Computed values

With PET-OMat-S (machine-learned potential), we obtain for Cs substituting for Rb in RbPO3 (P21/c) (1 in 8) (remark: doubtful: the cell isn't fully relaxed) a substitution energy of 0.01 eV.
Calculations on Sb<sub>Pd</sub> (9-fold site) in Pd<sub>3</sub>S (#63) (1 in 24) with HSE06 yield a substitution energy of 0.80 eV.
With HSE06+D3(BJ), we obtain for Ga<sub>Hf</sub> in HfS<sub>3</sub> (#11) (1 in 8) (remark: doubtful: it includes the strain energy of another functional's geometry) a substitution energy of 5.43 eV.
Calculations on Br<sub>Se</sub> in MgZnSeTe (#160) (1 in 16) with PBEsol+D3(BJ) (remark: doubtful: it includes the strain energy of another functional's geometry) yield a substitution energy of 1.21 eV.
With r2SCAN, we obtain for As<sub>Fe</sub> in FeAl<sub>6</sub> (#63) (1 in 4) a substitution energy of 2.81 eV.
With r2SCAN, we obtain for Bi substituting for Sn in Y3RhPd2Sn3 (P31m) (1 in 9) a substitution energy of 0.40 eV.
Calculations on Co substituting for Ru (13-fold site) in MoRu3Si2 (P4/mmm) (1 in 12) with GAM (remark: doubtful: it includes the strain energy of another functional's geometry) yield a substitution energy of 0.67 eV.
Calculations on Se<sub>Te</sub> (site 1 of 2) in CdZn<sub>5</sub>S<sub>4</sub>Te<sub>2</sub> (#156) (1 in 8) with PET-OMat-S (machine-learned potential) yield a substitution energy of -0.67 eV.
Calculations on Al<sub>Ni</sub> in NiSi (#59) (1 in 16) with WC (remark: doubtful: it includes the strain energy of another functional's geometry) yield a substitution energy of 2.35 eV.
Calculations on O<sub>N</sub> (next to 2 Al, 3 In and 1 Sc) in Sc<sub>2</sub>In<sub>3</sub>AlN<sub>6</sub> (#10) (1 in 12) with r2SCAN yield a substitution energy of -1.92 eV.
Calculations on In substituting for V in VS (P-6m2) (1 in 18) with MACE-MPA-0 (machine-learned potential) yield a substitution energy of 2.92 eV.
With N12, we obtain for Cd<sub>Cu</sub> in Cu<sub>2</sub>Cr<sub>3</sub>TaS<sub>8</sub> (#10) (1 in 4) (remark: not the ground state; doubtful: it includes the strain energy of another functional's geometry) a substitution energy of -0.21 eV.